Computed values

| Crystal | Case | Theory | Remark | Result |
|---|---|---|---|---|
| polar orthorhombic (Pca21) HfO2 with Ce on 6.25% of the cation sites | (111) film at -2% biaxial strain, one quasi-random Hf30Ce2O64 cell, single domain, axis 1 the long one and 3 along the polarization as counted from fluorite | r2SCAN+rVV10 | not checked against measurements | piezoelectric coefficient e33 -1.80 C/m²; piezoelectric coefficient e31 -1.21 C/m²; piezoelectric coefficient e32 -1.51 C/m²; piezoelectric coefficient e15 -0.10 C/m²; piezoelectric coefficient e24 0.70 C/m² |
| w-AlN:Lu with Lu at 16.7% of cation sites | (0001) film at -1% biaxial strain, one quasi-random Al40Lu8N48 cell, single domain | r²SCAN | not checked against measurements | piezoelectric coefficient e33 1.55 C/m²; piezoelectric coefficient e31 -0.70 C/m²; piezoelectric coefficient e15 -0.38 C/m²; e31,f -1.31 C/m² |